Calculated properties

Within r²SCAN+rVV10 with HSE06 band edges, a hexagonal Ta2AlC(0001)/rhombohedral Bi2Se3(0001) stack (remark: this method failed a lab check: a barrier's change between two metals on one substrate) is found to have a hole barrier of 0.943 eV.
Within r²SCAN+rVV10, P42/mnm MgF2(110) on P63/mmc BN(0001) is found to have a work of separation of 0.257 J/m², a shortest distance across of 2.69 Å and an interface dipole of -0.0950 eV.